First-principles data

Crystal	Case	Method	Remark	Mo 3d5/2 BE (vs. E_F, calibrated to one measured line) [eV]	ΔBE of Mo 3d (reference: mean line inside the electrode, defect absent) [eV]
monoclinic HfO2(010) sandwiched between Mo(110) electrodes with 5.6 additional O atoms/nm²	Mo atom (bonded to 1 Si at 2.47 Å and 12 Mo at 2.62 to 3.15 Å; bonded to the added Si; 2.3 Å into the electrode from the electrode's outer plane) at Si on Mo's site (0.4 Å into the electrode from the electrode's outer plane) in a stack	r2SCAN ΔSCF	atoms' shifts narrowly missed their lab check; one small model of the interface; includes a wider rearrangement of the stack	227.94	-0.20